{"compound": "Ge-Si bond breaking by NH2O⁻(aq) in SiGe modeled as a Ge(SiH3)3-SiH3 cluster", "system": "1 M etchant, +3 explicit H2O, direct reaction, no adduct formed", "method": "ωB97M-V/C-PCM//B3LYP-D4", "remark": "this method missed its lab check; no saddle was found, so a constrained structure stands in for it", "G_rel of the first TS (Ge-O forming, Ge-Si breaking) at 25 °C, referenced to the free reactants [kJ mol⁻¹]": 132.0}
{"compound": "4H-SiC", "space_group": "P63mc", "system": "Ti on Si's site next to interstitial C, 4H polytype, charge -1, spin 1/2, on the quasi-cubic site of Si, about Cs symmetry, nucleus: Si with 4 C at 1.84 to 1.91 Å, 4.39 Å from the atom with the most spin, mean of 2 alike", "method": "r2SCAN on HSE06 geometries", "Voronoi atomic spin population ρ [electrons]": 0.007}
{"compound": "Y-O bond breaking by HF2⁻(aq) in Y2O3 modeled as an Y(OH)F(H2O)-OY(OH)2(H2O) cluster", "system": "3 additional explicit H₂O, etchant at 1 mol L⁻¹, path starting with binding of the new group at the metal center", "method": "ωB97M-V/SMD//B3LYP-D4", "remark": "this method missed its lab check; includes the metal's uptake of water; the metal may hold too few waters; forms with a further bridge, which can be much lower, were left out", "ΔG of the product complex vs. separated reactants (25 °C) [kJ mol⁻¹]": -119.3}
{"compound": "Ru", "space_group": "#194", "system": "single F atom in the ruthenium vacancy (V_Ru), shifted away from the vacancy centre,, supercell, N_sites = 96", "method": "r²SCAN", "intermediate eigenvalue of the elastic dipole tensor [eV]": 1.2, "maximum principal value of the elastic dipole P_ij [eV]": 1.2}
{"compound": "Ir", "space_group": "#225", "system": "S randomly substituted for Ir, 12.0 for every 100 atomic sites of the perfect crystal", "method": "GGA-PBEsol", "remark": "many defects may have changed form on relaxing; not fully relaxed", "shortest S–S distance [angstrom]": 2.87, "closest S···Ir contact [angstrom]": 2.25, "shortest Ir–Ir distance [angstrom]": 2.59}
{"compound": "amorphous InGaZnO_x (In/Ga/Zn molar ratio 1/1/4)", "system": "In atom (neighbours O at 2.04, 2.06, 2.08 and 2.08 Å; nearest metal Zn at 3.10 Å; 4.53 Å from the defect) at an O vacancy holding one H (charge 0; as H on metal; the missing O was bonded to 1 Ga and 2 Zn; nearest metals Ga at 1.9 Å, Zn at 2.0 Å, Zn at 2.3 Å, In at 2.8 Å and Zn at 3.5 Å)", "method": "LAK on r2SCAN geometries", "remark": "not checked against measurements; a learned potential made the glass; it may ionize in a larger cell; the isotropic part lacks core polarization; this form is never the stable one in HSE06", "isotropic ¹¹⁵In HFCC [MHz]": 32.1, "¹¹⁵In hyperfine interaction along the principal axis of weakest coupling [MHz]": 29.8, "¹¹⁵In A-tensor principal value (middle by absolute value) [MHz]": 33.0, "¹¹⁵In HFCC (largest-magnitude principal component) [MHz]": 33.5}
{"compound": "monoclinic HfO2", "system": "Cu-Sc pair (Cu_i–Sc_Hf), lowest-energy configuration for each charge state", "method": "HSE", "remark": "the supercell may bias an open shell's anisotropy; not checked against measurements", "formation enthalpy change ΔH_f of the defect (q = +1, E_F = E_VBM) at -1.5% hydrostatic volumetric strain [meV]": 102, "formation enthalpy change ΔH_f of the defect (q = +1, E_F = E_VBM) at +1.5% hydrostatic volumetric strain [meV]": -112, "strain-induced shift in formation energy under -2% in-plane biaxial strain on (001), q = +1, E_F = E_VBM [meV]": 204, "strain-induced shift in formation energy under +2% in-plane biaxial strain on (001), q = +1, E_F = E_VBM [meV]": -222, "strain-induced shift in formation energy for charge state q = +1 with E_F at the valence band maximum, uniaxial stress along [100], ε = -1% [meV]": 52, "strain-induced shift in formation energy for charge state q = +1 with E_F at the valence band maximum, uniaxial stress along [100], ε = +1% [meV]": -54}
{"compound": "first intermediate in the aqueous cleavage of the Mo-O bond of MoO2(OH)-OMoO2OH (a cluster model of MoO3) by oxalic acid", "system": "3 further explicit waters, etchant at 1 mol/L, a path on which the metal first binds the new group; at this point: with the bond whole and a new group other than water on the metal", "method": "B3LYP-D4/C-PCM", "Mo–O distance to the leaving group [angstrom]": 1.906}
{"compound": "amorphous In-Ga-O with In:Ga = 1:2", "system": "O atom (bonded to 3 In and 1 Ga; 2.75 Å from the defect) at an O vacancy holding two H (charge +2; as one H on metal and a hydroxyl; the missing O was bonded to 2 Ga; nearest metals Ga at 1.8 Å, Ga at 2.0 Å, Ga at 2.7 Å, In at 3.3 Å and In at 3.5 Å)", "method": "r²SCAN", "remark": "such values missed their lab check; a learned potential made the glass", "oxygen-17 quadrupolar coupling C_Q [MHz]": 3.46, "EFG tensor asymmetry": 0.32}
{"compound": "clean cubic TaN(100) in a distorted geometry", "system": "C atom (bonded to H and 2 C; one of 4 alike) of intact adsorbed benzotriazole, 0.65 nm⁻² coverage", "method": "RPBE ΔSCF on r2SCAN+rVV10 geometries", "remark": "its lab check passed, but had no case like this; the thin slab distorts; the surface is metastable, as it has a lower form; the slab is probably too thin, so it may be 0.4 eV off", "C 1s binding energy (referenced to the Fermi level, calibrated to one measured line) [eV]": 284.85}
{"compound": "BeCu", "space_group": "#221", "system": "under uniaxial tension along [111], all other stress components relaxed", "method": "GGA-PBEsol", "remark": "past the first instability in r2SCAN", "tensile Cauchy stress σ at a strain of 12.5% [GPa]": 23.1, "tensile Cauchy stress σ at a strain of 15% [GPa]": 25.0, "tensile Cauchy stress σ at a strain of 17.5% [GPa]": 26.3, "tensile Cauchy stress σ at a strain of 20% [GPa]": 27.0, "tensile Cauchy stress σ at a strain of 22.5% [GPa]": 27.4, "tensile Cauchy stress σ at a strain of 25% [GPa]": 27.4}
{"compound": "adsorbate-free W (110) facet", "system": "surface W atom (bonded to 10 W, and to C of the adsorbate; level with the adsorbate-free surface's top heavy atom) beside the adsorbed product of the step AlMe2(OiPr) → AlMe(OiPr)* + Me*, 0.88 nm⁻² coverage", "method": "r2SCAN+rVV10", "remark": "the product may have lower forms", "lower end of the W–W bond-length range [angstrom]": 2.67, "maximum W–W bond length [angstrom]": 3.20, "bond length between surface W and adsorbate C [angstrom]": 2.27}
{"compound": "Ru/ML-WS2 (single adatom) at 3% biaxial tension", "method": "r2SCAN+rVV10", "d_min(adatom–S) at the saddle point of the lowest-energy hopping path [angstrom]": 2.22, "height above the topmost atom of the clean surface at the saddle point of the lowest-barrier hop [angstrom]": 1.22, "Bader charge in the transition state (TS) of the easiest hop [e]": 0.45, "magnitude of the adatom's Hirshfeld spin moment at the transition state of the lowest-barrier hop [μB]": 1.66}
{"compound": "Na at the Σ9 (114)[1-10] symmetric tilt grain boundary in bcc Mo", "system": "one solute atom per 0.84 nm²", "method": "r²SCAN", "remark": "only its sign was checked against measurements", "change in Griffith work of interfacial separation per solute atom (Rice-Wang, negative if embrittling), solute at the energetically preferred site on either fracture surface [eV]": -2.48, "ΔW_sep per unit area with the solute on its preferred fracture surface, at the most stable site [J m⁻²]": -0.47}
{"compound": "Al", "space_group": "Fm-3m", "system": "Ru migration by the vacancy mechanism, on Al's site, paired with a vacancy of Al", "method": "r²SCAN", "magnetic moment of Ru at the transition state [μB]": 0, "saddle-point relaxation volume [Å3]": -6.3, "minimum Ru-Al distance at the transition state [angstrom]": 2.44}
{"compound": "the reaction WOCl4* → WCl4* + O* on Si-terminated tetragonal WSi2(112) precovered with 6.4 Cl per nm²", "system": "1.24 nm² cell", "method": "harmonic transition-state theory on rev-vdW-DF2", "remark": "this method missed its lab check on clean surfaces' barriers; the surface itself rearranges; the layer has a lower arrangement that the search missed; the saddle has no imaginary mode on a rigid slab; the layer rearranges into a higher form than its reference, and a lower one may exist; may include a further rebuilding of the surface; DFT didn't follow the whole path; the saddle is mainly another motion than the bond's breaking; may be too fast, as any rise to the separated fragments isn't counted", "200 °C forward rate constant, log10(k/s⁻¹)": -3.9, "300 °C forward rate constant, log10(k/s⁻¹)": -1.2, "400 °C forward rate constant, log10(k/s⁻¹)": 0.7}
{"compound": "monoclinic HfO2(001) on amorphous SiO2", "system": "Si atom (bonded to 1 F at 1.57 Å and 3 O at 1.61 to 1.67 Å; bonded to the added F; 1.4 Å into the amorphous SiO2 from the interface) at an O vacancy with added 2 F (charge 0; 0.1 Å into the amorphous SiO2 from the interface) in a stack", "method": "HSE", "remark": "one small model of the interface; atoms move off their sites", "ground-state Si partial charge from intrinsic atomic orbitals [e]": 1.88}
{"compound": "a single Rh adatom on monolayer 1T-PtS2", "method": "r2SCAN+rVV10", "remark": "this method missed its lab check on metal adatoms", "adsorption energy relative to the free atom (negative = bound) [eV]": -3.045}
{"compound": "α-cristobalite SiO2(101) with 4.9 single silanols per nm²", "system": "band of the Si-O stretch of OH bonded to Si (the lower in wavenumber of 2 such; one mode per cell) at the reacting site after the step Zn-O-H* + Hf(NMe2)4 → Zn-O-Hf(NMe2)3* + HNMe2 (earlier: ZnMe2 binds at O-H and loses Me as CH4, then H2O replaces the grafted group's Me with OH, releasing CH4), 1.6 nm² cell", "method": "rev-vdW-DF2", "remark": "the product may have lower forms", "average length of the stretching bonds [angstrom]": 1.644}
{"compound": "a Si dangling bond (backed by three Si) with added NH2 near the interface of nitrided SiO2 on Si(001)", "system": "1.4 Å into the Si from interface 1", "method": "HSE", "remark": "one site in one model; the site was built around H, so may be tight; a lower structure may be missing; its depth differs with its charge; not checked against measurements", "binding energy (positive if bound) relative to a free NH2 radical, charge 0 before and after [eV]": 3.74, "binding energy relative to the gas-phase NH2 radical (positive when bound), Fermi energy at the VBM of Si [eV]": 3.74, "E_b (>0 bound, free NH2 radical reference) at midgap E_F of Si [eV]": 3.74, "E_bind (gas-phase NH2 radical reference, >0 = bound), E_F = E_CBM of Si [eV]": 3.43}
{"compound": "O-deficient site (V_O) with added H close to the a-Al2O3/a-In3GaZn2O8 interface", "system": "distance from interface 1 into the amorphous Al2O3: 5.2 Å", "method": "r²SCAN", "remark": "one site in one model; the defect moves or rebonds away from this site; a lower state of another sort isn't counted; a lower structure may be missing; the passivant doesn't stay bonded at the defect; binding against interstitial H probably comes from the glass's unlike sites, not an attraction; includes a wider rearrangement of the stack; not checked against measurements", "E_bind (> 0 if bound) relative to interstitial H 5.8 Å into amorphous Al2O3, E_F at mid-gap (a-In3GaZn2O8) [eV]": 0.56}
{"compound": "polar orthorhombic Pca21 phase of Hf0.5Zr0.5O2 with selenium on 6.25% of the anion sites", "system": "fully relaxed, single Hf16Zr16O60Se4 SQS", "method": "DFT-LDA", "remark": "not checked against measurements", "bulk modulus (Voigt–Reuss–Hill average) [GPa]": 204, "polycrystalline shear modulus in the Hill approximation [GPa]": 80}
{"compound": "α-Al2O3", "space_group": "#167", "system": "Ta-on-Al substitution (TaAl), total magnetization (μB): 1 for q = -3, 0 for q = -4, metastable minimum for q = -4", "method": "HSE", "remark": "one charge is never the lowest (negative U)", "ΔQ (-3/-4) [amu^½ Å]": 2.15, "ΔR_max between charge states -3 and -4 [angstrom]": 0.25}
{"compound": "an α-In2Se3-type monolayer of GaInSe2Te (Se-Ga-Te-In-Se from the bottom)", "system": "the polar form is the one with its fourfold metal below, in a form that is polar, but stacked as AbBaC, on the polar form's lattice", "method": "GGA-PBEsol", "remark": "not checked against measurements; rough, as the gap is nearly or fully closed; the gap closes away from the polar form, so it's sensitive to the k-mesh", "relative energy with respect to the polar structure [meV per 5-atom cell]": -0.21}